Q: What does r2SCAN molecular dynamics give for one impact of a neutral 15 eV Ar atom on bare MgO(100) slab (incident along the normal, aimed at a point 0.1 Å from the highest atom, which is O, on a line that passes 0.09 Å from O at the top and 0.10 Å from Mg 2.1 Å below the top, slab at 0 K) (remark: the total energy wasn't well conserved; one trajectory, not a mean)?
A: The highest recoil energy among the slab's magnesium atoms is 4.53 eV and the highest recoil energy among the slab's oxygen atoms is 3.51 eV.

Task: estimate the LAK on r2SCAN geometries result for an In atom (bonded to 6 O; 3.95 Å from the defect) at an O vacancy holding one H (charge +1; as H on metal; the missing O was bonded to 3 In and 1 Ga; nearest metals In at 2.0 Å, In at 2.4 Å, Ga at 2.5 Å, In at 2.6 Å and In at 2.8 Å) in a-InGaO (In:Ga = 3:1) (remark: such values missed their lab check, which had only other elements; a learned potential made the glass; includes a lasting rearrangement of the glass; the sign means little, as η is near 1).
Answer: C_Q(¹¹⁵In) 184 MHz

Task: estimate the RPBE result for the Σ5 (210)[001] symmetric tilt grain boundary in L12 Al3Sc (pulled along its normal at 0 K with the lateral lattice held, 56-site bicrystal 4.1 Å across at its narrowest with boundaries 13 Å apart) (remark: not checked against measurements).
Answer: σ$_{ideal}$/σ$_{ideal}$,bulk − 1, bulk pulled the same way in its primitive cell -21.3 %

Task: estimate the PBEsol ΔSCF on r2SCAN+rVV10 geometries result for a surface O atom (bonded to Si, and to Ru of the adsorbate; 0.5 Å below the adsorbate-free surface's top heavy atom; one of 2 alike) beside the adsorbed product of the step O-H* + O-Ru(C5H5)* → (O)2Ru* + CpH (earlier: RuCp2 binds at O-H and loses Cp as CpH) on amorphous SiO$_{2}$ with 4.1 OH groups/nm² (coverage 0.69 per nm²) (remark: its lab check passed, but had no case like this; one small patch, and a learned potential made the glass; the surface is metastable, as it has a lower form; the product may have lower forms).
Answer: O 1s binding energy (referenced to the vacuum level of the adsorbate-free surface, calibrated to one measured line) 537.14 eV and binding energy offset of the oxygen 1s photoemission peak from the substrate's own peak -1.02 eV

Q: What does r2SCAN ΔSCF on r2SCAN+rVV10 geometries give for a surface Al atom (bonded to 3 O, and to C of the adsorbate; 0.1 Å below the adsorbate-free surface's top heavy atom) beside intact adsorbed AlMe3 on Al$_{2}$O$_{3}$ (amorphous, bare surface) (coverage 0.90 per nm²) (remark: its lab check passed, but had no case like this; one small patch, and a learned potential made the glass; at best metastable, as a reacted form is lower)?
A: The binding energy offset of the aluminum 2p3/2 photoemission peak from the substrate's own peak is -0.49 eV, the initial-state term of ΔE$_{B}$(Al 2p3/2) relative to the substrate line is -0.63 eV and the final-state contribution to the Al 2p3/2 core-level shift relative to the substrate peak is 0.14 eV.

Q: What does r2SCAN ΔSCF on r2SCAN+rVV10 geometries give for a surface Ta atom (bonded to 5 N, and to C of the adsorbate; 0.6 Å below the adsorbate-free surface's top heavy atom) beside intact adsorbed AlMe2Cl on TaN(100) (cubic, clean, distorted) (coverage 0.65 per nm²) (remark: its lab check passed, but had no case like this; the thin slab distorts; the surface is metastable, as it has a lower form; the slab is probably too thin, so it may be 0.4 eV off)?
A: The binding energy offset of the tantalum 4f7/2 photoemission peak from the substrate's own peak is -0.14 eV, the initial-state term of ΔE$_{B}$(Ta 4f7/2) relative to the substrate line is -0.23 eV and the final-state contribution to the Ta 4f7/2 core-level shift relative to the substrate peak is 0.09 eV.

Task: estimate the r2SCAN molecular dynamics result for one impact of a neutral 25 eV Ne atom on Si(100)-(2×1), with one Br on each dimer atom (incident along the normal, on a line that passes 0.93 Å from Br 2.1 Å above the top and 0.70 Å from Si at the top, slab at 0 K, depths below the host's highest atom, negative above it) (remark: one trajectory, not a mean).
Answer: depth z of the projectile 0.8 fs into the simulation -5.37 angstrom, depth z of the projectile 5 fs into the simulation -4.72 angstrom, depth z of the projectile 9.3 fs into the simulation -4.07 angstrom, depth z of the projectile 13.7 fs into the simulation -3.43 angstrom, depth z of the projectile 16.9 fs into the simulation -3.07 angstrom and depth z of the projectile 19.5 fs into the simulation -2.86 angstrom

Q: What does optB88-vdW//rev-vdW-DF2 give for cyclo[CH$_{2}$CH$_{2}$CH$_{2}$CHCH$_{2}$CH$_{2}$CHCH] adsorbed on an Al/Cu-terminated η2-CuAl(001) slab (axes b < c < a) (remark: the same calculation in rev-vdW-DF2 missed its lab check)?
A: The reaction energy of formation from gaseous CH$_{4}$ and gaseous H$_{2}$ is 5.92 eV.

Task: estimate the r2SCAN with semicore states result for a Zn atom (bonded to 4 O at 1.94 to 2.09 Å) in a-InGaZnO$_{4}$ model prepared by cooling at 3 K/ps (defect-free, quenched sample 6) (remark: such values missed their lab check; a learned potential made the glass; the sign means little, as η is near 1).
Answer: zinc-67 quadrupolar coupling C_Q -13.2 MHz

Q: What does RPBE on rescaled rev-vdW-DF2 geometries give for H in place of one Si atom in the top plane of the Si-terminated TaSi2(10-12) surface (H sits at the side of the vacancy, whose formation is included) (remark: the same calculation in rev-vdW-DF2 missed its lab check on pure metals)?
A: The E$_{sub}$(H_Si), references ½ H$_{2}$ gas and solid Si is 0.76 eV and the solute segregation energy (zero at the corresponding site 4.2 Å deep, negative where this site is more stable) is -1.67 eV.

Task: estimate the HSE06 on r2SCAN geometries result for an O atom (bonded to 2 Ga; 3.94 Å from the defect) at interstitial H (charge +1; as a hydroxyl; nearest metals Zn at 2.3 Å, Zn at 2.4 Å, Ga at 2.4 Å, Ga at 2.5 Å and In at 3.0 Å) in amorphous indium gallium zinc oxide with an atomic ratio of In:Ga:Zn = 2:3:1 (remark: such values missed their lab check; a learned potential made the glass).
Answer: C_Q (e²qQ/h) of ¹⁷O -4.81 MHz

Task: estimate the HISS result for an N vacancy with 2 H atoms added near the interface between Si$_{3}$N$_{4}$ and Si(001) (2.1 Å into the amorphous Si3N4 from interface 1) (remark: one site in one model; one charge is only metastable; the passivant doesn't stay bonded at the defect; the same calculation in HSE06 missed its lab check).
Answer: E$_{t}$ − E$_{v}$ (+2/+1), Si -0.81 eV

Q: What does r2SCAN-D4/SMD//B3LYP-D4 with no outer waters and a literature proton hydration energy give for the acid dissociation [VOF(H$_{2}$O)$_{4}$]⁺ ⇌ [VOF(OH)(H$_{2}$O)$_{3}$] + H⁺ in water (remark: the same calculation in ωB97M-V/SMD missed its lab check; the method's mean absolute error on like measurements is 4.0 log units)?
A: The ionisation constant pKa at 25 °C is 4.0.

Task: estimate the r2SCAN-D4/SMD//B3LYP-D4 result for the cleavage by HF of the Si–N bond of Si(SiH$_{3}$)$_{3}$–NHSiH$_{3}$, a silicon-rich silicon nitride cluster, in aqueous medium (3 further explicit waters, etchant at 1 mol/L, associative path) (remark: this method missed its lab check; the change with temperature is unreliable; ωB97M-V's Si-N barriers are far below those from measured etch rates).
Answer: log10 of the pseudo-first-order Eyring rate constant per bond in s⁻¹ at 80 °C and 1 mol/L etchant 2.4

Q: What does HSE06 on r2SCAN+rVV10 geometries give for Mg-doped layered hexagonal BeO (8.33% of cation sites, layers held flat) (stress-free, one quasi-random Be44Mg4O48 cell) (remark: not checked against measurements)?
A: The energy above the wurtzite phase is 249.1 meV per formula unit.

Task: estimate the HSE06 on r2SCAN geometries result for an O atom (of a hydroxyl; neighbours In at 2.06 Å (which has 6 O), In at 2.42 Å (5 O); H at 0.983 Å; 0.98 Å from the defect) at interstitial H (charge +1; as a hydroxyl; nearest metals Ga at 2.4 Å, In at 2.6 Å, Zn at 2.9 Å, In at 3.1 Å and In at 3.2 Å) in amorphous indium gallium zinc oxide with an atomic ratio of In:Ga:Zn = 5:1:6 (remark: such values missed their lab check; a learned potential made the glass; the sign means little, as η is near 1).
Answer: C_Q (e²qQ/h) of ¹⁷O 5.64 MHz and EFG asymmetry parameter η 0.93

Q: What does HSE06 give for a defect pair of lithium on the aluminum site and hafnium on the aluminum site (LiAl–HfAl) in w-AlN (charge 0, spin 1/2, about C1 symmetry, nucleus: Al with 4 N at 1.87 to 1.89 Å, 1.89 Å from the atom with the most spin, the higher in isotropic coupling's size of 2 such)?
A: The ²⁷Al C$_{Q}$ is 3.94 MHz, the EFG asymmetry parameter η is 0.75, the net spin within the atom's Voronoi cell is -0.002 electrons, the site-projected net spin of s character (PAW sphere) is -0.003 electrons, the net p-electron spin within the atom's projector augmented-wave sphere is -0.005 electrons and the N$_{d}$↑ − N$_{d}$↓ in the atom's PAW sphere is 0.004 electrons.

Q: What does RPBE//r2SCAN+rVV10 give for the reaction 1/2 F2(g) → F(surface) on initially bare Ag(111), after adsorbing 27.8 F per nm² (0.86 nm² cell) (remark: r2SCAN+rVV10 missed its lab check; a rebuilt layer, which a real surface needn't reach)?
A: The average reaction energy from zero to this coverage is -1.88 eV and the average ΔE of reaction over the coverage range from 20.9 per nm² to the present coverage is -1.85 eV.

Task: estimate the G0W0@ωB97X-D3(BJ)//ωB97X-D3(BJ) result for gaseous Rh(EtCp)(CO)2 (name: dicarbonyl(ethylcyclopentadienyl)rhodium) (remark: not checked against measurements).
Answer: binding energy of occupied level 19 counted down from the HOMO, degenerate levels counted once 18.3 eV, binding energy of occupied level 20 counted down from the HOMO, degenerate levels counted once 18.5 eV, binding energy of occupied level 21 counted down from the HOMO, degenerate levels counted once 18.7 eV, binding energy of occupied level 22 counted down from the HOMO, degenerate levels counted once 20.6 eV, binding energy of occupied level 23 counted down from the HOMO, degenerate levels counted once 22.7 eV and binding energy of occupied level 24 counted down from the HOMO, degenerate levels counted once 24.9 eV

Task: estimate the r²SCAN result for layered La-doped Pca2₁ HfO$_{2}$, La on 6.25% of cation sites filling adjacent cation planes ⊥ b in turn, with compensating vacancies on 1.56% of O sites (stress-free, Hf30La2O63 cell, single domain, axis 1 the long one and 3 along the polarization as counted from fluorite) (remark: not checked against measurements).
Answer: C44 91 GPa, C55 78 GPa and C66 116 GPa

Q: What does HISS give for a Si vacancy near the interface of nitrided SiO$_{2}$ on the polar faces of 4H-SiC (1.3 Å into the 4H-SiC from interface 2, the C face, (000-1), of 4H-SiC against nitrided SiO2, at a site bonded to 2 C + 2 N) (remark: one site in one model; shallow levels aren't counted; the defect moves or rebonds away from this site; includes a wider rearrangement of the stack)?
A: The equilibrium charge state for E$_{F}$ = E$_{VBM}$ of 4H-SiC is 2 e and the lowest-formation-energy charge state at the 4H-SiC conduction band minimum is -3 e.

Q: What does rev-vdW-DF2 give for the reaction Al(CH3)3Br* + ZrBr3* → Al(CH3)2Br* + Zr(CH3)Br3* on Al-terminated D023-ZrAl3(110) (remark: the saddle is only one stage's, and another may be higher; DFT didn't follow the whole path)?
A: The transition-state Al–C bond length for the bond being broken is 3.32 angstrom, the length of the forming C-Zr bond in the transition state is 2.58 angstrom, the magnitude of the imaginary frequency at the transition state in the rigid-slab approximation is 49 1/cm, the net QTAIM charge on the adsorbate in the transition state is -1.29 e and the ΔE$_{ZPE}$‡ for the forward reaction is 0.02 eV.

Task: estimate the binary-encounter-Bethe (BEB) theory on G0W0 levels//ωB97X-D3(BJ) result for gaseous SnH2(vinyl) (name: dihydrido(vinyl)tin) (remark: not checked against measurements).
Answer: 50 eV total electron ionisation (EI) cross-section 10.5 Å², 70 eV total electron ionisation (EI) cross-section 10.5 Å², 100 eV total electron ionisation (EI) cross-section 9.82 Å², 200 eV total electron ionisation (EI) cross-section 7.33 Å², 500 eV total electron ionisation (EI) cross-section 4.10 Å² and 1000 eV total electron ionisation (EI) cross-section 2.44 Å²

Q: What does r²SCAN give for Ge at the coincidence interface of Cu(111) with Ta-terminated WC-type TaN(0001) (most stable interstitial site, one solute atom per 0.66 nm², matched at 4:3 surface cells, rotated by 30°, TaN strained by -0.6% and -0.6%) (remark: not checked against measurements; an idealized interface, with no sites tried inside the TaN)?
A: The solute segregation energy, referenced to a substitutional site in bulk Cu (negative values favour segregation) is 0.42 eV.

Task: estimate the HSE06 result for a defect pair of magnesium on the boron site and antisite boron on the nitrogen sublattice (MgB–BN) in h-BN (at the measured lattice, charge 0, spin 1/2, about C1 symmetry, nucleus: N with 3 B at 1.41 to 1.46 Å, 2.67 Å from the atom with the most spin).
Answer: ¹⁴N A-tensor eigenvalue of smallest magnitude -0.47 MHz, nitrogen-14 hyperfine interaction tensor eigenvalue with the middle absolute value -1.00 MHz, largest-magnitude principal component of the nitrogen-14 hyperfine interaction 4.14 MHz and core-polarization contribution to the ¹⁴N isotropic hyperfine coupling constant -1.61 MHz

Q: What does ωB97M-V/SMD//B3LYP-D4 give for acidic hydrolytic cleavage of the Ge-Ge linkage in the Ge cluster model GeH(GeH$_{3}$)$_{2}$-GeH$_{3}$ with aqueous H$_{3}$O⁺ (3 further explicit waters, etchant at 1 mol/L, dissociative path) (remark: this method missed its lab check; no saddle was found, so a constrained structure stands in for it)?
A: The relative free energy of TS2 at 25 °C (Ge-O bond formation, separated reactants taken as zero) is 138.7 kJ mol⁻¹.

Task: estimate the r2SCAN on HSE06 geometries result for Ti on Hf's site in HfSiO4 [I41/amd] (charge -1, spin 1/2, about D2d symmetry, nucleus: O with 1 Si at 1.61 Å, 1 Hf at 2.08 Å and 1 Ti at 2.27 Å, 2.27 Å from the atom with the most spin, mean of 4 alike) (remark: in a test radical the isotropic part was over 25% off the all-electron value).
Answer: isotropic ¹⁷O hyperfine constant A$_{iso}$ 2.10 MHz and axial component of the ¹⁷O hyperfine tensor, (A∥ − A$_{iso}$)/2 -0.55 MHz

Q: What does r²SCAN give for polar orthorhombic (Pca21) ZrO2 with Er on 6.25% of the cation sites and compensating vacancies on 1.56% of the O sites ((111) film at 0% biaxial strain, one quasi-random Zr30Er2O63 cell, uniform polarization reversal with the polar and spacer layers swapping roles) (remark: the same calculation in r2SCAN+rVV10 missed its lab check; real films switch at far lower fields)?
A: The homogeneous-switching coercive field from the path's steepest slope, forward is 7.5 MV/cm and the ideal coercive field from the steepest point of the switching energy profile, backward is 6.1 MV/cm.

Task: estimate the HSE06 result for barium on the tantalum site (BaTa) in LiNbO3-type LiTaO$_{3}$ (remark: the host's gap is unsure).
Answer: (+1/+3) defect level above the top of the valence band 1.60 eV, (+1/+3) defect level below the bottom of the conduction band 3.83 eV, (-1/+1) defect level above the top of the valence band 1.69 eV, (-1/+1) defect level below the bottom of the conduction band 3.74 eV, (-3/-1) defect level above the top of the valence band 2.25 eV and (-3/-1) defect level below the bottom of the conduction band 3.18 eV

Task: estimate the rev-vdW-DF2 result for an ordered monolayer of the thiol C8H18S (R-SH → RS* + ½ H2, R = octyl) on bare ZrN(100) (3.82 molecules per nm², 2 per cell) (remark: this kind of calculation missed its lab check; such changes were mostly too negative).
Answer: work-function modification Δϕ due to the coating 0.93 eV

Q: What does RPBE give for P migration along the N-terminated Rh(111)/TiN(111) coincidence interface (matched at 16:13 surface cells, rotated by 13.9°, TiN strained by -0.4% and -0.4%) (remark: the same calculation in r2SCAN missed its lab check; an idealized interface)?
A: The energy change on segregation from the lowest-energy site in bulk Rh (negative if energetically favourable) is -1.11 eV.

Task: estimate the RPBE//rev-vdW-DF2 result for the reaction SiH3Cl* → SiH2Cl* + H* on Si-terminated MnP-type RhSi(011) (axes b < a < c) precovered with 4.4 CH2CHCH2 per nm² (1.58 nm² cell) (remark: the layer rearranges into a higher form than its reference, and a lower one may exist; DFT didn't follow the whole path; it binds differently on the clean surface).
Answer: TS energy shift, covered minus clean surface, gas-referenced 1.28 eV